tetragonal CaRhAl₅ [P4/mmm] | DFT-r2SCAN | principal EFG component Vzz at the Ca site: 0.00 ×10²¹ V/m² | principal EFG component Vzz at the Rh site: -0.84 ×10²¹ V/m² | EFG asymmetry parameter η at the Rh site: 0.00
rhombohedral Zr₂CBi₂ [R-3m] | r2SCAN+rVV10 | elastic constant C11: 184 GPa | elastic constant C12: 65.4 GPa | elastic constant C13: 15.0 GPa | elastic constant C33: 62.2 GPa | elastic constant C44: 5.5 GPa | elastic constant C14: -4.1 GPa
C16H14N2O4Zn [P-1] | r2SCAN+rVV10 | elastic constant C24: -1.7 GPa | elastic constant C25: 7.7 GPa | elastic constant C26: 3.7 GPa | elastic constant C34: -1.4 GPa | elastic constant C35: 3.7 GPa | elastic constant C36: -1.5 GPa
tetragonal YCu₂GaGe [P4/nmm] | DFT-r2SCAN | reflectance at 450 nm: 45 % | reflectance at 550 nm: 48 % | reflectance at 633 nm: 46 % | reflectance at 650 nm: 46 %
monoclinic Fe₂(SeO₄)₃ [P2₁/c] | r2SCAN+U | elastic constant C46: -1.6 GPa
Cs2PO3F [Pnma] | DFT-r2SCAN | mh* (∥ b): 6.8 m_0 | m*h,∥c: 14 m_0
rhombohedral CaScAu₄Zn₂ [R-3m] | DFT-r2SCAN | reflectance at 450 nm: 59 % | reflectance at 550 nm: 63 % | reflectance at 633 nm: 69 % | reflectance at 650 nm: 71 %
rhombohedral Ca₂PtAl [R3m] | r2SCAN+rVV10 | ε1 at 633 nm: -7.2 | imaginary permittivity ε″ at 633 nm: 8.0
orthorhombic CaPdAs [Pnma] | DFT-r2SCAN | ρ × λ (worst axis): 30.8 ×10⁻¹⁶ Ω m²
orthorhombic Co₃Pd₃Pt₂ [Cmmm] | DFT-r2SCAN | ρ × λ (worst axis): 12.1 ×10⁻¹⁶ Ω m² | transport spin polarization Pt: 51 %
trigonal CaMgPt₂Si₂ [P-3m1] | DFT-r2SCAN | elastic constant C11: 223 GPa | elastic constant C12: 97.8 GPa | elastic constant C13: 63.4 GPa | elastic constant C33: 110 GPa | elastic constant C44: 34.9 GPa | elastic constant C14: 7.9 GPa
ZrTiMoPd [F-43m] | DFT-r2SCAN | bulk modulus K: 169 GPa
BaAu2SnS4 [I222] | r2SCAN+rVV10 shifted to the HSE06 gap | theoretical absorption onset relative to the band gap: 1.15 eV | direct absorption edge (α = 10 μm⁻¹): 2.84 eV | direct contribution to the absorption coefficient at 589 nm: 0.15 per μm | photovoltaic efficiency limit of a 0.5 μm film from direct optical transitions: 7.3 %
trigonal Y₂Zn₆In [P-3m1] | DFT-r2SCAN | N_4d(EF) of Y in states/(eV·Y atom): 1.50 | N_3d(EF) of Zn in states/(eV·Zn atom): 0.011 | N_5s(EF) of In in states/(eV·In atom): 0.035 | N_5p(EF) of In in states/(eV·In atom): 0.30
orthorhombic BaNiSn₃ [Pmn2₁] | DFT-r2SCAN | electron occupation of the 5p subshell per tin atom: 2.9 | barycentre of the filled part of the Sn 5p band referenced to the Fermi energy: -2.46 eV
Gd2NCl3 [Pbcn] | DFT-r2SCAN | shear modulus: 27.5 GPa | tensile modulus: 72.0 GPa | Poisson ratio: 0.31 | crystal density: 5.34 g/cc | bulk modulus of elasticity: 63.2 GPa | AU: 1.1
Sc3ZrSb4 [Cmmm] | r2SCAN+rVV10 | ρ × λ (worst axis): 24.6 ×10⁻¹⁶ Ω m²
rhombohedral Cr₂RuN [R3m] | DFT-r2SCAN | elastic constant C11: 405 GPa | elastic constant C12: 96.2 GPa | elastic constant C13: 114 GPa | elastic constant C33: 465 GPa | elastic constant C44: 117 GPa | elastic constant C14: -2.6 GPa
monoclinic Rb₂CaThO₄ [P2/m] | DFT-r2SCAN | theoretical SOC-corrected minimum direct gap: 3.64 eV
orthorhombic Sr₂Ca₅Sn₃N₂ [Cmmm] | DFT-r2SCAN | D(EF) with spin-orbit interaction: 0.09 per eV per atom
cubic MgS₂ [Pa-3] | DFT-HSE06 | theoretical minimum direct band gap: 3.79 eV | theoretical energy gap including spin-orbit interaction: 3.53 eV
tetragonal Y₂IrZnC [P4/mmm] | DFT-r2SCAN | interband contribution to ε2 at 3 eV: 13 | interband contribution to ε2 at 5 eV: 5.0
monoclinic Na₅Co₂O₅ [C2/c] | r2SCAN+U | average QTAIM atomic volume of Na: 8.9 Å^3 | average QTAIM atomic volume of Co: 14.0 Å^3 | average QTAIM atomic volume of O: 18.3 Å^3
tetragonal TaNi₆Zn [P4/mmm] | DFT-r2SCAN | spectral extent of optical hyperbolicity: 0.00 eV | mean imaginary part of the interband dielectric function from 800 to 2500 nm: 46